Within transition-state theory on rev-vdW-DF2//r2SCAN+rVV10, the reaction O-H* + MoCl5 → O-MoCl4* + HCl at a full inhibitor layer of butylphosphonic acid (bound by BuPO3H2 + OH* → PC4H10O3* + H2O; 3.4 per nm²) on non-crystalline SiO2 with 4.1 surface OH groups per square nanometer (lateral cell area 1.45 nm², under 10 Pa of gas) (remark: not checked against measurements; a higher saddle may lie on the way; from a constrained structure, not a true saddle; one patch of a glass that a learned potential made; the slab has a lower form; with estimated vibrations) is found to have a log10 of the net rate per site in s⁻¹ at 250 °C, ignoring competing reactions of -24.3, a log10 of the net rate per site in s⁻¹ at 400 °C, ignoring competing reactions of -19.0 and a log10 of the net rate per site in s⁻¹ at 550 °C, ignoring competing reactions of -15.6.

The reaction Mo(CO)6 → Mo(CO)5* + CO at a full inhibitor layer of benzenethiol (bound by PhSH + NH2* → C6H5S* + NH3; 3.4 per nm²), less one molecule per cell, on amorphous Si3N4 with 4.3 NH2 and 4.3 NH per nm² (1.16 nm² cell, gas at 10 Pa) was studied in transition-state theory on optB88-vdW//r2SCAN+rVV10 (remark: not checked against measurements; an unconfirmed saddle; its edge-sharing tetrahedra may be unusually reactive; one patch of a glass that a learned potential made; the slab has a lower form; with estimated vibrations), where its log10 of the net rate per site in s⁻¹ at 150 °C, ignoring competing reactions equals -9.7, its log10 of the net rate per site in s⁻¹ at 250 °C, ignoring competing reactions equals -8.0 and its log10 of the net rate per site in s⁻¹ at 350 °C, ignoring competing reactions equals -6.8.

The reaction Ru(dmpd)2 → C14H21Ru* + H* (by C-H scission; Ru(dmpd)2 = bis(2,4-dimethylpentadienyl)ruthenium) at a full inhibitor layer of bis(dimethylamino)dimethylsilane (bound by SiMe2(NMe2)2 → SiC6H17N2* + ½ H2; 1.9 per nm²) on Ru(0001) (clean surface) (lateral cell area 1.57 nm², under 10 Pa of gas) was studied in transition-state theory on optB88-vdW//r2SCAN+rVV10 (remark: not checked against measurements; a product has no bond to the surface, and might desorb; assumes that the H is carried off; the inhibitors move aside, over an unknown barrier; with estimated vibrations), where its log10 of the net rate per site in s⁻¹ at 150 °C, ignoring competing reactions equals -14.7, its log10 of the net rate per site in s⁻¹ at 250 °C, ignoring competing reactions equals -12.5 and its log10 of the net rate per site in s⁻¹ at 350 °C, ignoring competing reactions equals -10.9.

The reaction OH* + Hhfac → hfac* + H2O (Hhfac = hexafluoroacetylacetone (enol)) on non-crystalline HfO2 with 6.7 surface OH groups per square nanometer (lateral cell area 1.19 nm², under 10 Pa of gas) was studied in transition-state theory on optB88-vdW//r2SCAN+rVV10 (remark: r2SCAN+rVV10 missed its lab check on sticking probabilities; one patch of a glass that a learned potential made; other bonds change too; with estimated vibrations), where its log10 of the net rate per site in s⁻¹ at 150 °C, ignoring competing reactions equals 4.2, its log10 of the net rate per site in s⁻¹ at 250 °C, ignoring competing reactions equals 4.1, its log10 of the net rate per site in s⁻¹ at 350 °C, ignoring competing reactions equals 3.2 and its log10 of the net rate per site in s⁻¹ at 450 °C, ignoring competing reactions equals 2.9.

The reaction HfCp2Me2 → Hf(C5H5)2Me* + Me* (HfCp2Me2 = bis(cyclopentadienyl)dimethylhafnium) at a full inhibitor layer of trimethoxy(propyl)silane (bound by Si(nPr)(OMe)3 → SiC5H13O2* + CH2O* + ½ H2; 2.0 per nm²) on bare W(110) (1.48 nm² cell, gas at 10 Pa) was studied in transition-state theory on optB88-vdW//r2SCAN+rVV10 (remark: not checked against measurements; a product has no bond to the surface, and might desorb; an unconfirmed saddle; the inhibitors move aside, over an unknown barrier; the product can fall back, so it assumes a further step that takes 1 s; with estimated vibrations), where its log10 of the net rate per site in s⁻¹ at 150 °C, ignoring competing reactions equals -13.0, its log10 of the net rate per site in s⁻¹ at 250 °C, ignoring competing reactions equals -13.7 and its log10 of the net rate per site in s⁻¹ at 350 °C, ignoring competing reactions equals -14.1.

The reaction O-H* + MoCl5 → O-MoCl4* + HCl at a full inhibitor layer of ethanol (bound by EtOH + OH* → C2H5O* + H2O; 5.4 per nm²), less one molecule per cell, on non-crystalline Al2O3 with 7.2 surface OH groups per square nanometer (lateral cell area 1.11 nm², under 10 Pa of gas) was studied in transition-state theory on HSE06-D3(BJ)//r2SCAN+rVV10 (remark: not checked against measurements; from a constrained structure, not a true saddle; one patch of a glass that a learned potential made; the slab has a lower form; with estimated vibrations), where its log10 of the net rate per site in s⁻¹ at 250 °C, ignoring competing reactions equals -11.4, its log10 of the net rate per site in s⁻¹ at 400 °C, ignoring competing reactions equals -9.4 and its log10 of the net rate per site in s⁻¹ at 550 °C, ignoring competing reactions equals -8.1.

Within transition-state theory on rev-vdW-DF2//r2SCAN+rVV10, the reaction O-H* + MoO2Cl2 → O-MoO2Cl* + HCl at a full inhibitor layer of ethanol (bound by EtOH + OH* → C2H5O* + H2O; 3.4 per nm²), less one molecule per cell, on OH-terminated a-WO3 (4.1 OH/nm²) as a model for tungsten native oxide (lateral cell area 1.46 nm², under 10 Pa of gas) (remark: not checked against measurements; from a constrained structure, not a true saddle; one patch of a glass that a learned potential made; with estimated vibrations) is found to have a log10 of the net rate per site in s⁻¹ at 250 °C, ignoring competing reactions of -1.5, a log10 of the net rate per site in s⁻¹ at 400 °C, ignoring competing reactions of -1.3 and a log10 of the net rate per site in s⁻¹ at 550 °C, ignoring competing reactions of -1.2.